Relaxed structures from a DFT study of the reaction O-AlMe2* + Me2NNH2 → O-AlMe(NHNMe2)* + CH4 (co-reactant's ligand exchange; following O-H* + AlMe3 → O-AlMe2* + CH4; the grafted Al is bonded to one O and one OH of the surface) on α-cristobalite SiO2(101) with 4.9 single silanols per nm²

They can include metastable forms, forms that only their symmetry keeps from distorting, and reference structures, such as a clean host or a free molecule. Many lattices were held, and may come from another functional. Learned potentials proposed many of the starting structures, and made any amorphous part.

A slab (1 Al, 4 C, 29 H, 2 N, 64 O and 32 Si atoms), relaxed in r2SCAN+rVV10 with the first 40 atoms held:
132
Lattice="12.8567 0 0 -2.0524 12.6918 0 0 0 25" pbc="T T F"
H 7.08 2.814 6
H 3.353 5.987 6
H -0.375 9.16 6
H 8.755 12.333 6
H 1.73 0.184 6.474
H 10.859 3.357 6.474
H 7.132 6.53 6.474
H 3.405 9.703 6.474
O 5.86 1.102 7.332
O 2.133 4.275 7.332
O 11.262 7.448 7.332
O 7.535 10.621 7.332
Si 6.589 2.542 7.355
Si 2.862 5.715 7.355
Si -0.866 8.888 7.355
Si 8.264 12.061 7.355
Si 2.254 0.294 7.843
O 9.266 0.518 7.774
Si 11.383 3.467 7.843
O 5.539 3.691 7.774
Si 7.656 6.64 7.843
O 1.812 6.864 7.774
Si 3.929 9.813 7.843
O 10.942 10.037 7.774
O 0 2.816 7.898
O 9.129 5.989 7.898
O 5.402 9.162 7.898
O 1.675 12.335 7.898
Si 5.232 0.017 8.345
O 2.383 1.84 8.29
Si 1.505 3.19 8.345
O 11.512 5.013 8.29
Si 10.634 6.363 8.345
O 7.785 8.186 8.29
Si 6.907 9.536 8.345
O 4.058 11.358 8.29
O 7.806 2.577 8.414
O 4.078 5.75 8.414
O 0.351 8.923 8.414
O 9.48 12.096 8.414
Si 9.102 1.72 8.846
Si 5.382 4.896 8.847
O 10.411 2.668 8.869
O 6.682 5.852 8.866
Si 1.649 8.063 8.857
O 2.954 9.017 8.868
Si 10.778 11.241 8.851
O -0.772 12.191 8.869
O 1.563 3.802 9.837
O 10.685 7.01 9.821
O 6.937 10.177 9.825
O 5.239 0.616 9.85
O 8.85 1.153 10.335
O 5.217 4.321 10.347
O 1.441 7.47 10.347
O 10.551 10.698 10.359
O 0.145 2.086 11.234
O 9.277 5.289 11.202
O 5.473 8.509 11.223
Si 4.63 0.361 11.327
Si 0.911 3.515 11.28
Si 10.038 6.717 11.263
Si 6.274 9.916 11.27
O 1.781 11.647 11.337
O -0.134 4.7 11.609
O 8.997 7.897 11.619
O 5.27 11.124 11.63
O 3.633 1.586 11.696
Si 9.404 1.329 11.841
O 10.868 0.66 11.941
Si 5.73 4.551 11.865
Si 1.936 7.647 11.882
Si 11.058 10.833 11.886
O 7.195 3.924 12.113
O 3.419 7.033 12.071
O -0.326 10.22 12.058
O 5.84 6.115 12.245
O 9.572 2.884 12.253
Si 4.947 7.461 12.348
O 2.034 9.198 12.294
O 5.81 0.39 12.435
Si 12.365 1.097 12.35
O 2.058 3.534 12.424
Si 8.749 4.269 12.352
O 11.198 6.72 12.391
O 7.446 9.891 12.386
Si 1.214 10.589 12.445
O -1.713 12.383 12.398
O 8.398 0.571 12.846
Si 3.433 2.767 12.784
O 4.684 3.782 12.823
Si -0.354 5.829 12.751
O 0.922 6.817 12.839
Si 8.757 9.025 12.755
O 10.028 10.028 12.848
Si 5.095 12.24 12.798
O 12.453 1.883 13.763
O 8.981 4.971 13.809
O 5.083 8.141 13.821
O 1.374 11.189 13.901
H 9.895 4.943 14.133
H -0.458 4.135 14.186
O -0.702 5.073 14.155
H 5.98 8.242 14.165
O 8.437 8.311 14.183
H -0.872 12.315 14.207
O 3.228 2.17 14.292
H 8.699 7.386 14.27
H 4.521 10.727 14.327
O 5.008 11.556 14.261
H 12.579 1.365 14.625
H 4.012 1.831 14.745
H 1.998 0.879 14.79
N 1.538 0.002 15.09
H 10.081 11.413 15.228
H 5.17 0.381 15.622
Al 1.057 11.503 15.594
N 0.351 0.418 15.835
H -0.383 9.418 16.152
C 10.352 11.929 16.153
C 4.434 0.05 16.368
C 0.447 9.956 16.625
H 9.438 12.268 16.643
H 1.388 1.993 16.743
H 1.264 9.231 16.726
H 3.995 0.943 16.833
H 10.888 11.233 16.809
C 0.787 1.128 17.034
H 2.978 12.266 17.156
H -0.1 1.478 17.565
H 0.136 10.203 17.647
H 1.377 0.482 17.698

A slab (1 Al, 4 C, 29 H, 2 N, 64 O and 32 Si atoms), relaxed in r2SCAN+rVV10 with the first 40 atoms held:
132
Lattice="12.8567 0 0 -2.0524 12.6918 0 0 0 25" pbc="T T F"
H 7.08 2.814 6
H 3.353 5.987 6
H -0.375 9.16 6
H 8.755 12.333 6
H 1.73 0.184 6.474
H 10.859 3.357 6.474
H 7.132 6.53 6.474
H 3.405 9.703 6.474
O 5.86 1.102 7.332
O 2.133 4.275 7.332
O 11.262 7.448 7.332
O 7.535 10.621 7.332
Si 6.589 2.542 7.355
Si 2.862 5.715 7.355
Si -0.866 8.888 7.355
Si 8.264 12.061 7.355
Si 2.254 0.294 7.843
O 9.266 0.518 7.774
Si 11.383 3.467 7.843
O 5.539 3.691 7.774
Si 7.656 6.64 7.843
O 1.812 6.864 7.774
Si 3.929 9.813 7.843
O 10.942 10.037 7.774
O 0 2.816 7.898
O 9.129 5.989 7.898
O 5.402 9.162 7.898
O 1.675 12.335 7.898
Si 5.232 0.017 8.345
O 2.383 1.84 8.29
Si 1.505 3.19 8.345
O 11.512 5.013 8.29
Si 10.634 6.363 8.345
O 7.785 8.186 8.29
Si 6.907 9.536 8.345
O 4.058 11.358 8.29
O 7.806 2.577 8.414
O 4.078 5.75 8.414
O 0.351 8.923 8.414
O 9.48 12.096 8.414
Si 9.101 1.72 8.847
O 10.41 2.669 8.869
Si 5.381 4.895 8.85
O 6.682 5.852 8.864
Si 1.649 8.061 8.853
O 2.951 9.019 8.868
Si 10.779 11.242 8.855
O -0.77 12.19 8.868
O 1.562 3.819 9.826
O 10.684 7.009 9.821
O 6.95 10.179 9.822
O 5.219 0.614 9.853
O 8.846 1.157 10.336
O 1.445 7.449 10.336
O 5.214 4.333 10.354
O 10.568 10.703 10.368
O 0.126 2.119 11.216
O 9.247 5.313 11.208
O 5.453 8.523 11.199
Si 4.614 0.403 11.34
Si 0.905 3.541 11.268
Si 10.025 6.732 11.26
Si 6.268 9.922 11.255
O 1.749 11.693 11.383
O -0.147 4.733 11.576
O 9 7.931 11.602
O 5.266 11.137 11.597
O 3.626 1.627 11.713
Si 9.392 1.343 11.846
Si 5.703 4.569 11.88
Si 1.93 7.643 11.869
Si 11.044 10.871 11.905
O 10.86 0.69 11.953
O 7.169 3.941 12.134
O 3.415 7.049 12.092
O -0.345 10.246 12.122
O 5.838 6.14 12.246
O 2.027 9.206 12.234
O 9.543 2.901 12.253
Si 4.945 7.482 12.339
O 5.81 0.404 12.432
Si 12.359 1.141 12.351
O 2.046 3.578 12.406
Si 8.723 4.288 12.358
O 11.18 6.732 12.394
O 7.42 9.895 12.392
Si 1.212 10.583 12.438
O -1.717 12.426 12.378
Si -0.366 5.839 12.736
Si 8.746 9.044 12.749
O 8.388 0.572 12.846
Si 3.407 2.794 12.829
O 4.644 3.835 12.84
O 0.904 6.84 12.835
Si 5.086 12.239 12.774
O 9.999 10.068 12.854
O 12.451 1.929 13.756
O 8.97 4.99 13.815
O 5.116 8.198 13.8
O 1.436 11.079 13.941
H -0.47 4.124 14.144
H 9.889 4.961 14.124
O -0.703 5.066 14.134
H 6.019 8.204 14.149
H -0.722 12.656 14.119
H 8.692 7.376 14.235
O 8.429 8.304 14.166
H 4.794 10.545 14.183
O 4.949 11.498 14.212
O 3.297 2.227 14.33
H 2.654 1.506 14.549
H -0.134 1.45 14.629
N 1.647 0.099 15.079
H 2.887 12.493 15.288
H 10.1 11.669 15.404
Al 0.873 11.549 15.475
N 0.525 0.622 15.81
H 5.422 1.335 15.931
C 4.935 0.401 16.209
C 10.441 12.244 16.268
H 1.629 2.248 16.519
H 3.942 0.676 16.579
H 9.573 12.685 16.764
C 1.001 1.447 16.913
H 10.954 11.568 16.969
H 3.436 12.561 16.98
H 0.328 9.656 17.053
C 1.039 10.489 17.078
H 2.038 10.053 17.17
H 0.142 1.881 17.429
H 1.58 0.855 17.64
H 0.84 11.058 17.992

A slab (1 Al, 4 C, 29 H, 2 N, 64 O and 32 Si atoms), relaxed in r2SCAN+rVV10 with the first 40 atoms held:
132
Lattice="12.8567 0 0 -2.0524 12.6918 0 0 0 25" pbc="T T F"
H 7.08 2.814 6
H 3.353 5.987 6
H -0.375 9.16 6
H 8.755 12.333 6
H 1.73 0.184 6.474
H 10.859 3.357 6.474
H 7.132 6.53 6.474
H 3.405 9.703 6.474
O 5.86 1.102 7.332
O 2.133 4.275 7.332
O 11.262 7.448 7.332
O 7.535 10.621 7.332
Si 6.589 2.542 7.355
Si 2.862 5.715 7.355
Si -0.866 8.888 7.355
Si 8.264 12.061 7.355
Si 2.254 0.295 7.843
O 9.267 0.518 7.774
Si 11.383 3.467 7.843
O 5.539 3.691 7.774
Si 7.656 6.64 7.843
O 1.812 6.864 7.774
Si 3.929 9.813 7.843
O 10.941 10.037 7.774
O 0 2.816 7.898
O 9.129 5.989 7.898
O 5.402 9.162 7.898
O 1.675 12.335 7.898
Si 5.232 0.017 8.345
O 2.383 1.84 8.29
Si 1.505 3.19 8.345
O 11.512 5.013 8.29
Si 10.634 6.363 8.345
O 7.785 8.186 8.29
Si 6.907 9.536 8.345
O 4.058 11.358 8.29
O 7.806 2.577 8.414
O 4.078 5.75 8.414
O 0.351 8.923 8.414
O 9.481 12.096 8.414
Si 9.101 1.72 8.846
Si 5.382 4.896 8.847
O 10.41 2.668 8.866
O 6.682 5.852 8.864
Si 1.649 8.063 8.857
O 2.954 9.017 8.866
Si 10.778 11.241 8.85
O -0.772 12.191 8.868
O 5.24 0.622 9.847
O 1.563 3.8 9.838
O 10.685 7.012 9.819
O 6.938 10.176 9.824
O 8.848 1.15 10.333
O 5.217 4.321 10.347
O 1.444 7.468 10.346
O 10.546 10.696 10.356
O 0.145 2.087 11.236
O 9.277 5.288 11.197
O 5.478 8.505 11.219
Si 4.632 0.361 11.324
Si 0.912 3.514 11.281
Si 10.037 6.717 11.26
Si 6.277 9.913 11.268
O 1.786 11.645 11.318
O -0.132 4.703 11.604
O 8.995 7.895 11.618
O 5.272 11.12 11.627
O 3.631 1.581 11.698
Si 9.403 1.327 11.839
O 10.867 0.656 11.934
Si 5.73 4.549 11.865
Si 1.939 7.649 11.88
Si 11.059 10.83 11.881
O -0.323 10.219 12.041
O 7.197 3.923 12.109
O 3.423 7.038 12.069
O 9.574 2.882 12.248
O 5.84 6.113 12.247
Si 12.363 1.095 12.348
Si 8.751 4.268 12.349
Si 4.951 7.461 12.348
O 2.036 9.202 12.287
O 5.812 0.387 12.432
O 2.06 3.534 12.423
O 11.199 6.721 12.385
O 7.449 9.892 12.385
Si 1.216 10.593 12.429
O -1.714 12.38 12.391
Si -0.353 5.831 12.747
O 8.397 0.57 12.843
Si 3.432 2.763 12.786
O 4.684 3.778 12.822
O 0.922 6.819 12.835
Si 8.758 9.023 12.754
O 10.032 10.022 12.844
Si 5.095 12.235 12.795
O 12.449 1.874 13.764
O 8.984 4.971 13.804
O 5.093 8.148 13.818
O 1.373 11.206 13.878
H 9.897 4.943 14.131
O -0.709 5.077 14.15
H -0.45 4.144 14.195
H 5.99 8.227 14.169
O 8.437 8.313 14.184
H -0.856 12.329 14.185
O 3.224 2.172 14.296
H 8.71 7.391 14.282
H 4.579 10.686 14.31
O 5.009 11.547 14.257
H 12.56 1.344 14.621
H 1.98 0.888 14.82
H 4.005 1.827 14.75
H 10.099 11.362 15.129
N -0.523 12.688 15.086
H 5.159 0.377 15.605
Al 1.055 11.495 15.573
N 0.321 0.367 15.818
H -0.361 9.379 16.073
C 10.337 11.853 16.076
C 4.428 0.042 16.355
C 0.449 9.924 16.571
H 9.404 12.159 16.55
H 1.276 9.211 16.68
H 10.867 11.146 16.725
H 3.987 0.932 16.823
H 1.297 1.933 16.805
C 0.72 1.039 17.051
H 2.978 12.257 17.138
H -0.184 1.338 17.585
H 0.111 10.15 17.59
H 1.322 0.384 17.695

A slab (1 Al, 4 C, 29 H, 2 N, 64 O and 32 Si atoms), relaxed in r2SCAN+rVV10 with the first 40 atoms held:
132
Lattice="12.8567 0 0 -2.0524 12.6918 0 0 0 25" pbc="T T F"
H 7.08 2.814 6
H 3.353 5.987 6
H -0.375 9.16 6
H 8.755 12.333 6
H 1.73 0.184 6.474
H 10.859 3.357 6.474
H 7.132 6.53 6.474
H 3.405 9.703 6.474
O 5.86 1.102 7.332
O 2.133 4.275 7.332
O 11.262 7.448 7.332
O 7.535 10.621 7.332
Si 6.589 2.542 7.355
Si 2.862 5.715 7.355
Si -0.866 8.888 7.355
Si 8.264 12.061 7.355
Si 2.254 0.295 7.843
O 9.267 0.518 7.774
Si 11.383 3.467 7.843
O 5.539 3.691 7.774
Si 7.656 6.64 7.843
O 1.812 6.864 7.774
Si 3.929 9.813 7.843
O 10.941 10.037 7.774
O 0 2.816 7.898
O 9.129 5.989 7.898
O 5.402 9.162 7.898
O 1.675 12.335 7.898
Si 5.232 0.017 8.345
O 2.383 1.84 8.29
Si 1.505 3.19 8.345
O 11.512 5.013 8.29
Si 10.634 6.363 8.345
O 7.785 8.186 8.29
Si 6.907 9.536 8.345
O 4.058 11.358 8.29
O 7.806 2.577 8.414
O 4.078 5.75 8.414
O 0.351 8.923 8.414
O 9.481 12.096 8.414
Si 9.11 1.722 8.846
Si 10.775 11.238 8.848
O 10.408 2.68 8.865
Si 5.378 4.89 8.853
O 6.679 5.849 8.866
Si 1.65 8.067 8.855
O 2.957 9.016 8.867
O -0.774 12.188 8.867
O 5.279 0.636 9.837
O 1.537 3.836 9.821
O 10.662 7.009 9.823
O 6.906 10.164 9.835
O 8.948 1.138 10.342
O 5.191 4.29 10.343
O 10.511 10.664 10.332
O 1.448 7.505 10.359
O 0.133 2.12 11.223
O 9.189 5.343 11.213
O 1.793 11.617 11.205
Si 4.608 0.348 11.277
Si 0.889 3.553 11.265
Si 9.991 6.749 11.262
O 5.491 8.503 11.294
Si 6.268 9.926 11.295
O 3.581 1.552 11.611
O -0.153 4.738 11.617
O 8.977 7.953 11.618
O 5.262 11.134 11.667
Si 11.073 10.827 11.84
Si 9.452 1.374 11.862
Si 5.672 4.482 11.879
Si 1.918 7.69 11.898
O -0.322 10.166 11.924
O 10.911 0.746 12.132
O 7.155 3.89 12.12
O 3.393 7.068 12.12
O 9.568 2.942 12.226
O 5.769 6.051 12.249
O 2.028 9.236 12.349
Si 1.176 10.63 12.35
O -1.633 12.384 12.252
O 5.751 0.371 12.432
Si 12.471 1.085 12.367
O 2.058 3.576 12.383
Si 8.697 4.295 12.354
O 11.15 6.737 12.391
Si 4.939 7.427 12.379
O 7.447 9.954 12.405
Si 3.361 2.684 12.749
O 8.386 0.619 12.813
O 4.641 3.674 12.83
Si -0.388 5.871 12.751
O 0.884 6.867 12.839
Si 8.764 9.083 12.759
O 10.047 10.062 12.835
Si 5.074 12.299 12.779
O -0.145 1.771 13.827
O 8.919 4.972 13.821
O 1.264 11.367 13.755
O 5.11 8.043 13.88
H 0.77 1.744 14.15
O 2.992 1.981 14.17
H 9.828 4.942 14.154
O -0.736 5.156 14.175
H 6.025 8.183 14.166
O 8.401 8.392 14.189
H 3.341 1.095 14.341
H -0.381 4.27 14.317
O 4.937 11.676 14.287
H 8.823 7.55 14.397
H 3.182 9.267 14.686
H -0.28 8.621 14.809
H 5.777 11.611 14.752
H -1.328 9.929 15.322
Al 1.087 10.749 15.406
C -0.369 9.439 15.536
N 2.874 9.827 15.495
H 3.539 10.606 15.507
H 3.16 7.198 15.704
H 1.519 7.749 16.153
H 5.099 8.588 16.369
H 4.224 0.157 16.47
C 2.56 7.714 16.473
H -0.469 8.985 16.529
H 2.479 0.219 16.673
N 3.044 9.067 16.723
C 1.287 12.23 16.676
C 4.447 9.062 17.119
H 4.777 10.089 17.297
H 2.622 7.151 17.405
H 1.391 11.874 17.707
H 4.535 8.514 18.059

A slab (1 Al, 4 C, 29 H, 2 N, 64 O and 32 Si atoms), relaxed in r2SCAN+rVV10 with the first 40 atoms held:
132
Lattice="12.8567 0 0 -2.0524 12.6918 0 0 0 25" pbc="T T F"
H 7.08 2.814 6
H 3.353 5.987 6
H -0.375 9.16 6
H 8.755 12.333 6
H 1.73 0.184 6.474
H 10.859 3.357 6.474
H 7.132 6.53 6.474
H 3.405 9.703 6.474
O 5.86 1.102 7.332
O 2.133 4.275 7.332
O 11.262 7.448 7.332
O 7.535 10.621 7.332
Si 6.589 2.542 7.355
Si 2.862 5.715 7.355
Si -0.866 8.888 7.355
Si 8.264 12.061 7.355
Si 2.254 0.295 7.843
O 9.267 0.518 7.774
Si 11.383 3.467 7.843
O 5.539 3.691 7.774
Si 7.656 6.64 7.843
O 1.812 6.864 7.774
Si 3.929 9.813 7.843
O 10.941 10.037 7.774
O 0 2.816 7.898
O 9.129 5.989 7.898
O 5.402 9.162 7.898
O 1.675 12.335 7.898
Si 5.232 0.017 8.345
O 2.383 1.84 8.29
Si 1.505 3.19 8.345
O 11.512 5.013 8.29
Si 10.634 6.363 8.345
O 7.785 8.186 8.29
Si 6.907 9.536 8.345
O 4.058 11.358 8.29
O 7.806 2.577 8.414
O 4.078 5.75 8.414
O 0.351 8.923 8.414
O 9.481 12.096 8.414
Si 10.777 11.24 8.839
Si 9.109 1.72 8.854
O 10.409 2.678 8.864
Si 5.378 4.893 8.857
O 6.682 5.846 8.866
Si 1.647 8.065 8.85
O 2.955 9.014 8.869
O -0.773 12.191 8.868
O 5.259 0.629 9.841
O 1.546 3.837 9.82
O 10.656 7.009 9.824
O 6.946 10.156 9.834
O 1.415 7.48 10.34
O 10.534 10.65 10.318
O 8.946 1.148 10.356
O 5.181 4.34 10.365
O 0.127 2.137 11.223
O 9.242 5.318 11.236
Si 4.636 0.367 11.308
Si 0.894 3.562 11.262
Si 10.008 6.743 11.274
O 5.532 8.481 11.274
Si 6.316 9.902 11.294
O 1.797 11.647 11.293
O -0.136 4.755 11.611
O 8.981 7.93 11.648
O 5.297 11.106 11.633
O 3.616 1.575 11.655
Si 11.093 10.84 11.817
Si 9.435 1.353 11.889
Si 5.673 4.523 11.9
Si 1.927 7.669 11.861
O 3.397 7.022 12.027
O -0.306 10.17 11.961
O 10.913 0.746 12.132
O 7.153 3.916 12.102
O -1.615 12.398 12.218
O 9.54 2.918 12.278
O 5.765 6.079 12.337
O 2.059 9.216 12.286
O 5.809 0.39 12.424
Si 12.469 1.091 12.356
O 2.056 3.581 12.386
Si 8.695 4.29 12.373
O 11.186 6.76 12.385
Si 4.917 7.455 12.364
O 7.482 9.916 12.414
Si 1.209 10.599 12.387
O 8.393 0.568 12.834
Si 3.372 2.72 12.771
Si -0.368 5.88 12.753
Si 8.812 9.071 12.792
O 10.081 10.08 12.824
Si 5.089 12.233 12.785
O 4.646 3.712 12.855
O 0.905 6.882 12.851
O -0.126 1.744 13.83
O 8.859 4.987 13.836
O 5.061 8.226 13.792
O 1.263 11.216 13.849
H 0.803 1.763 14.111
O 2.973 2.062 14.207
H 9.759 5.048 14.183
O -0.703 5.168 14.179
H -0.865 9.214 14.193
O 4.886 11.527 14.229
H -0.377 4.27 14.311
O 8.711 8.433 14.273
H 5.135 10.595 14.273
H 8.364 7.539 14.355
H 3.483 1.316 14.546
H 4.436 8.035 14.501
H -1.242 11.474 14.687
H 0.268 8.377 15.014
H 2.529 8.459 15.052
N -0.62 8.869 15.121
Al 1.506 10.801 15.53
H 10.479 10.547 15.709
C -1.401 11.038 15.674
C 2.669 9.227 15.825
H 3.71 9.568 15.781
N -0.338 10.051 15.95
H 4.669 0.277 16.284
H -1.345 11.828 16.423
H 2.939 0.418 16.601
C 1.733 12.412 16.627
H 2.549 8.737 16.797
C -0.453 9.597 17.35
H 0.268 8.799 17.526
H -1.463 9.219 17.53
H 1.922 12.194 17.685
H -0.232 10.439 18.009

A slab (1 Al, 4 C, 29 H, 2 N, 64 O and 32 Si atoms), relaxed in r2SCAN+rVV10 with the first 40 atoms held:
132
Lattice="12.8567 0 0 -2.0524 12.6918 0 0 0 25" pbc="T T F"
H 7.08 2.814 6
H 3.353 5.987 6
H -0.375 9.16 6
H 8.755 12.333 6
H 1.73 0.184 6.474
H 10.859 3.357 6.474
H 7.132 6.53 6.474
H 3.405 9.703 6.474
O 5.86 1.102 7.332
O 2.133 4.275 7.332
O 11.262 7.448 7.332
O 7.535 10.621 7.332
Si 6.589 2.542 7.355
Si 2.862 5.715 7.355
Si -0.866 8.888 7.355
Si 8.264 12.061 7.355
Si 2.254 0.294 7.843
O 9.266 0.518 7.774
Si 11.383 3.467 7.843
O 5.539 3.691 7.774
Si 7.656 6.64 7.843
O 1.812 6.864 7.774
Si 3.929 9.813 7.843
O 10.942 10.037 7.774
O 0 2.816 7.898
O 9.129 5.989 7.898
O 5.402 9.162 7.898
O 1.675 12.335 7.898
Si 5.232 0.017 8.345
O 2.383 1.84 8.29
Si 1.505 3.19 8.345
O 11.512 5.013 8.29
Si 10.634 6.363 8.345
O 7.785 8.186 8.29
Si 6.907 9.536 8.345
O 4.058 11.358 8.29
O 7.806 2.577 8.414
O 4.078 5.75 8.414
O 0.351 8.923 8.414
O 9.48 12.096 8.414
Si 10.777 11.24 8.839
Si 9.109 1.719 8.854
O 10.409 2.677 8.864
Si 5.378 4.893 8.856
O 6.682 5.847 8.867
Si 1.648 8.065 8.85
O 2.956 9.015 8.87
O -0.773 12.191 8.869
O 5.265 0.637 9.838
O 1.548 3.838 9.82
O 10.653 7.008 9.825
O 6.945 10.16 9.832
O 1.423 7.479 10.34
O 10.537 10.65 10.32
O 8.949 1.141 10.354
O 5.178 4.335 10.361
O 0.126 2.145 11.226
Si 4.641 0.374 11.304
Si 0.897 3.568 11.264
O 9.245 5.328 11.258
Si 10.013 6.753 11.282
O 5.544 8.482 11.278
Si 6.319 9.907 11.294
O 1.806 11.652 11.281
O -0.128 4.764 11.614
O 5.298 11.107 11.64
O 3.618 1.579 11.653
O 8.992 7.946 11.656
Si -1.75 10.844 11.814
Si 9.442 1.352 11.886
Si 5.68 4.517 11.893
Si 1.938 7.673 11.86
O 3.409 7.026 12.032
O -0.292 10.175 11.954
O 10.919 0.741 12.131
O 7.157 3.902 12.086
O -1.603 12.404 12.21
O 9.549 2.917 12.266
O 5.779 6.073 12.322
O 2.075 9.222 12.274
O 5.813 0.399 12.421
Si 12.474 1.092 12.355
O 2.061 3.584 12.386
Si 8.695 4.284 12.377
O 11.197 6.772 12.386
Si 4.933 7.448 12.363
O 7.49 9.929 12.41
Si 1.223 10.603 12.378
O 8.4 0.568 12.834
Si 3.377 2.724 12.769
Si -0.358 5.89 12.755
Si 8.823 9.09 12.797
O 10.099 10.089 12.832
Si 5.091 12.24 12.785
O 4.653 3.713 12.853
O 0.916 6.891 12.853
O -0.121 1.737 13.832
O 5.096 8.197 13.802
O 1.286 11.224 13.837
O 8.831 4.952 13.852
H 0.809 1.761 14.11
O 2.981 2.065 14.207
H 9.726 5.077 14.195
O -0.692 5.185 14.183
O 4.873 11.544 14.233
H -0.369 4.287 14.319
O 8.727 8.471 14.286
H -0.919 9.261 14.26
H 5.181 10.633 14.305
H 8.181 7.689 14.413
H 4.435 8.049 14.489
H 3.506 1.332 14.551
H -1.188 11.525 14.682
H 0.253 8.429 15.033
H 2.537 8.455 15.009
N -0.623 8.931 15.179
Al 1.564 10.813 15.513
C -1.328 11.136 15.691
C 2.687 9.207 15.795
H 3.736 9.525 15.771
H 10.536 10.683 15.781
N -0.291 10.123 15.973
H 4.805 0.261 16.219
H -1.218 11.953 16.404
H 3.094 0.443 16.612
C 1.872 12.418 16.601
H 2.544 8.704 16.757
C -0.394 9.709 17.386
H 0.304 8.892 17.569
H -1.411 9.369 17.596
H 2.099 12.196 17.651
H -0.131 10.559 18.019

A slab (1 Al, 2 C, 21 H, 64 O and 32 Si atoms), relaxed in r2SCAN+rVV10 with the first 40 atoms held:
120
Lattice="12.8567 0 0 -2.0524 12.6918 0 0 0 25" pbc="T T F"
H 7.08 2.814 6
H 3.353 5.987 6
H -0.375 9.16 6
H 8.755 12.333 6
H 1.73 0.184 6.474
H 10.859 3.357 6.474
H 7.132 6.53 6.474
H 3.405 9.703 6.474
O 5.86 1.102 7.332
O 2.133 4.275 7.332
O 11.262 7.448 7.332
O 7.535 10.621 7.332
Si 6.589 2.542 7.355
Si 2.862 5.715 7.355
Si -0.866 8.888 7.355
Si 8.264 12.061 7.355
Si 2.254 0.294 7.843
O 9.266 0.518 7.774
Si 11.383 3.467 7.843
O 5.539 3.691 7.774
Si 7.656 6.64 7.843
O 1.812 6.864 7.774
Si 3.929 9.813 7.843
O 10.942 10.037 7.774
O 0 2.816 7.898
O 9.129 5.989 7.898
O 5.402 9.162 7.898
O 1.675 12.335 7.898
Si 5.232 0.017 8.345
O 2.383 1.84 8.29
Si 1.505 3.19 8.345
O 11.512 5.013 8.29
Si 10.634 6.363 8.345
O 7.785 8.186 8.29
Si 6.907 9.536 8.345
O 4.058 11.358 8.29
O 7.806 2.577 8.414
O 4.078 5.75 8.414
O 0.351 8.923 8.414
O 9.48 12.096 8.414
Si 9.102 1.72 8.845
Si 5.38 4.894 8.849
O 10.41 2.67 8.868
O 6.682 5.848 8.868
Si 1.65 8.069 8.865
O 2.96 9.014 8.865
Si 10.775 11.238 8.853
O -0.775 12.192 8.868
O 5.285 0.64 9.831
O 1.559 3.79 9.846
O 10.675 7 9.825
O 6.921 10.167 9.829
O 8.859 1.148 10.331
O 5.196 4.311 10.348
O 10.531 10.679 10.348
O 1.45 7.545 10.384
O 0.065 2.113 11.217
O 9.238 5.299 11.209
O 1.818 11.566 11.174
Si 4.631 0.295 11.261
Si 0.887 3.505 11.282
Si 10.014 6.722 11.264
O 5.513 8.474 11.264
Si 6.278 9.904 11.283
O 3.56 1.477 11.595
O -0.099 4.725 11.638
O 8.986 7.912 11.619
O 5.251 11.097 11.638
Si 9.383 1.329 11.848
Si 5.693 4.508 11.876
Si 1.919 7.719 11.932
Si 11.053 10.835 11.872
O 10.842 0.656 11.99
O -0.328 10.217 11.999
O 7.167 3.907 12.119
O 3.398 7.101 12.124
O 9.551 2.888 12.246
Si 12.36 1.073 12.329
O 5.753 6.057 12.302
O -1.698 12.394 12.316
O 5.76 0.348 12.415
O 2.042 3.43 12.43
Si 8.722 4.269 12.356
O 11.175 6.713 12.39
Si 4.944 7.457 12.399
O 2.003 9.256 12.42
O 7.459 9.925 12.384
Si 1.185 10.659 12.384
Si 3.416 2.636 12.69
O 8.346 0.584 12.827
O 4.655 3.656 12.804
Si -0.362 5.858 12.768
Si 8.758 9.044 12.76
O 10.041 10.028 12.845
Si 5.065 12.227 12.792
O 0.897 6.863 12.857
O 1.299 11.501 13.727
O 12.51 1.854 13.754
O 8.943 4.958 13.817
O 5.118 8.126 13.868
O 3.35 1.845 14.174
H 9.851 4.933 14.154
O -0.713 5.115 14.177
H 6.022 8.254 14.187
O 8.401 8.327 14.176
H -0.419 4.198 14.258
H 8.715 7.424 14.308
O 4.993 11.58 14.268
H 4.442 10.802 14.396
H -0.097 1.316 14.518
H 3.946 2.233 14.833
H -1.559 12.248 15.027
Al 1.031 12.668 14.984
C -0.797 12.652 15.703
H 5.513 0.388 15.833
H 0.93 0.934 16.094
C 4.53 0.201 16.277
H -0.807 11.988 16.577
H 2.592 11.989 16.887
H 4.327 1.009 16.994
